formula & system & method & Wiberg bond order (WBO) of the silicon–nitrogen bond to the leaving group & IAO partial charge of the central Si [e] & IAO atomic charge on the departing N atom [e] & Wiberg index for the partially formed Si-F bond \\
\hline
second transition state in the aqueous cleavage of the Si-N bond of Si(OH)$_2$F-NHSiH$_3$ (a silicon nitride cluster model) by HF with H$_3$PO$_4$ & 3 further explicit waters, etchant at 1 mol/L, its parts already together, associative path; at this point: Si-F forms and H transfer & ωB97M-V/SMD//B3LYP-D4 & 0.49 & 1.89 & -0.94 & 0.14 \\